Simulation summary

* gaseous WO(OMe)2⁻, doublet, anion of: dimethoxooxotungsten: ωB97X-D3(BJ) lowest Hirshfeld spin density on a single methoxy group 0.06, highest net spin population on one methoxy moiety from Hirshfeld partitioning 0.07
* gaseous Ti(NCO)(OMe)3⁻, doublet, anion of: (isocyanato)trimethoxotitanium: ωB97X-D3(BJ) lowest Hirshfeld spin density on a single methoxy group 0.01, highest net spin population on one methoxy moiety from Hirshfeld partitioning 0.04